BaMg6Al2 (P4/mmm, no. 123); DFT-HSE06 (remark: doubtful); DOS within ~0.2 eV of E_F: 0.322 states/eV per atom
Nb3Mo3AgAl (Pmm2, no. 25); DFT-HSE06; DOS within ~0.2 eV of E_F: 0.823 states/eV per atom
BeHg3S4 (P-43m); HSE12; CBM effective mass: 0.15 m0
zinc-blende MgSe, biaxial ε_∥ = -1.2%, (111) plane; DFT-r2SCAN; mean clamped-ion dielectric constant: 4.246; static refractive index n(0) averaged over directions: 2.061; birefringence n_∥ − n_⊥ relative to the optic axis: 0.005; vs experiment: unstrained MgSe (rock salt, Fm-3m): refractive index = 2.44 (at 589 nm); unstrained MgSe (rock-salt, Fm-3m): electronic permittivity = 5.95
Ti3IrCo2 (P4/mmm, no. 123); PBEsol+DMFT; largest long-lived d-shell local moment in the paramagnetic state: 0.471 μ_B; maximum short-time (τ = 0) d-shell moment: 1.626 μ_B; quasiparticle mass enhancement: 1.526
Ga2Al4PNAs4 (Cm), +4.5% shear strain between [001] and [010]; PBEsol+D3(BJ); calculated band gap E_g: 0.3 eV
KGaF3 (P-1, no. 2); DD-RSH-CAM; calculated band gap E_g: 9.1 eV
BaY3Al8 (P3m1, no. 156); DFT-HSE06; DOS within ~0.4 eV of E_F: 0.452 states/eV per atom